| Crystal | Space group | Method | Result |
|---|---|---|---|
| SnPdSr | P2_1/c, no. 14 | r²SCAN | average net Bader charge per Sr atom 1.39 e; average net Bader charge per Pd atom -1.02 e; average net Bader charge per Sn atom -0.37 e |
| CsRbHBr3 | Cmcm | r²SCAN+rVV10 | average net Bader charge per Cs atom 0.85 e; average net Bader charge per Rb atom 0.85 e; average net Bader charge per H atom 0.27 e; average net Bader charge per Br atom -0.66 e |
| PuPb3Li2S6 | C2/m, no. 12 | r²SCAN | average net Bader charge per Li atom 0.91 e; average net Bader charge per Pb atom 1.06 e; average net Bader charge per Pu atom 1.94 e; average net Bader charge per S atom -1.16 e |
| GaRu | C2/m, no. 12 | r²SCAN | average net Bader charge per Ru atom -0.47 e; average net Bader charge per Ga atom 0.47 e |
| NiHfBC | P4/nmm, no. 129 | r²SCAN | average net Bader charge per Hf atom 2.08 e; average net Bader charge per Ni atom -0.17 e; average net Bader charge per B atom 0.41 e; average net Bader charge per C atom -2.32 e |
| Na6VF8 | Fm-3m | r²SCAN+U | average net Bader charge per Na atom 0.90 e; average net Bader charge per V atom 1.57 e; average net Bader charge per F atom -0.87 e |
| CuAuZn4 | C2/m | r²SCAN | average net Bader charge per Cu atom -0.19 e; average net Bader charge per Au atom -0.85 e; average net Bader charge per Zn atom 0.26 e |
| Mg2Pd8Pt3 | P-1 | r²SCAN | average net Bader charge per Mg atom 1.63 e; average net Bader charge per Pd atom -0.24 e; average net Bader charge per Pt atom -0.43 e |
| La6As2P3Se | C2/m, no. 12 | r²SCAN+rVV10 | average net Bader charge per La atom 1.68 e; average net Bader charge per As atom -1.70 e; average net Bader charge per P atom -1.77 e; average net Bader charge per Se atom -1.38 e |
| PuNiLaO6 | P-31c, no. 163 | r²SCAN+U | average net Bader charge per La atom 2.29 e; average net Bader charge per Ni atom 1.35 e; average net Bader charge per Pu atom 2.75 e; average net Bader charge per O atom -1.06 e |
| Al2Te5 | Cmc21 | r²SCAN+rVV10 | average net Bader charge per Al atom 1.96 e; average net Bader charge per Te atom -0.79 e |
| BiHf4SbP2 | P-6m2, no. 187 | r²SCAN | average net Bader charge per Hf atom 1.61 e; average net Bader charge per Bi atom -1.18 e; average net Bader charge per Sb atom -1.29 e; average net Bader charge per P atom -1.98 e |
| Zr5Ge2Te2 | Cmce, no. 64 | r²SCAN | average net Bader charge per Zr atom 1.24 e; average net Bader charge per Ge atom -1.68 e; average net Bader charge per Te atom -1.41 e |
| AuAg2GeSe4 | I-4, no. 82 | r²SCAN+rVV10 | average net Bader charge per Ag atom 0.35 e; average net Bader charge per Au atom 0.07 e; average net Bader charge per Ge atom 0.98 e; average net Bader charge per Se atom -0.44 e |
| double perovskite CrMnLa2O6 | - | r²SCAN+U | average net Bader charge per La atom 2.15 e; average net Bader charge per Mn atom 1.83 e; average net Bader charge per Cr atom 1.84 e; average net Bader charge per O atom -1.33 e |
| IrSr2C | I-42d, no. 122 | r²SCAN | average net Bader charge per Sr atom 1.19 e; average net Bader charge per Ir atom -1.14 e; average net Bader charge per C atom -1.24 e |
| Au3AgBa2Ge4 | P-4m2, no. 115 | r²SCAN | average net Bader charge per Ba atom 1.31 e; average net Bader charge per Ag atom -0.21 e; average net Bader charge per Au atom -0.83 e; average net Bader charge per Ge atom 0.02 e |
| PtPd2Mg | Fm-3m, no. 225 | r²SCAN | average net Bader charge per Mg atom 1.62 e; average net Bader charge per Pd atom -0.51 e; average net Bader charge per Pt atom -0.61 e |
| PtBa8Si2O14 | C2/m, no. 12 | r²SCAN | average net Bader charge per Ba atom 1.57 e; average net Bader charge per Pt atom 1.43 e; average net Bader charge per Si atom 3.28 e; average net Bader charge per O atom -1.46 e |
| Ca3TeS2 | P-3m1 | r²SCAN+rVV10 | average net Bader charge per Ca atom 1.50 e; average net Bader charge per Te atom -1.43 e; average net Bader charge per S atom -1.53 e |
| Ca2MgPt3Ga4 | P-4m2 | r²SCAN | average net Bader charge per Ca atom 1.44 e; average net Bader charge per Mg atom 1.53 e; average net Bader charge per Pt atom -1.59 e; average net Bader charge per Ga atom 0.09 e |
| CdAmCsPo3 | Cmcm, no. 63 | r²SCAN+rVV10 | average net Bader charge per Cs atom 0.76 e; average net Bader charge per Am atom 1.40 e; average net Bader charge per Cd atom 0.37 e; average net Bader charge per Po atom -0.84 e |
| Al2CuPd | Fm-3m, no. 225 | r²SCAN | average net Bader charge per Pd atom -2.46 e; average net Bader charge per Cu atom -0.93 e; average net Bader charge per Al atom 1.69 e |
| SnMgNa2Se4 | C2, no. 5 | r²SCAN+rVV10 | average net Bader charge per Na atom 0.86 e; average net Bader charge per Mg atom 1.66 e; average net Bader charge per Sn atom 1.31 e; average net Bader charge per Se atom -1.17 e |